Simulation summary

[HSE06 ΔSCF on r2SCAN+rVV10 geometries] amorphous SiO2 with 4.1 OH per nm², surface O atom (bonded to H and Si, and to Ta of the adsorbate; donating an H bond to O; 0.1 Å below the adsorbate-free surface's top heavy atom) beside intact adsorbed TaCl5, coverage 0.69 per nm² (remark: its lab check passed, but had no case like this; one small patch, and a learned potential made the glass; the surface is metastable, as it has a lower form): binding energy Eb of the oxygen 1s level with respect to the vacuum level of the surface without adsorbates (calibrated to one measured line) = 538.72 eV, O 1s binding energy shift relative to the substrate peak = 0.55 eV